{"formula": "perovskite cell of 4 SrTiO3 units with 1 of its strontium atoms replaced by cadmium", "case": "stress-free, space group Cm, pseudocubic axes a ≤ b ≤ c", "xc": "PBEsol on r2SCAN+rVV10 geometries", "remark": "not checked against measurements", "average a-axis dynamical effective charge of cadmium [e]": 2.43, "average Cd Born charge Z* parallel to b [e]": 2.81, "mean Born effective charge Z*cc of Cd [e]": 2.57, "average a-axis dynamical effective charge of strontium [e]": 2.52, "average Sr Born charge Z* parallel to b [e]": 2.52, "mean Born effective charge Z*cc of Sr [e]": 2.54}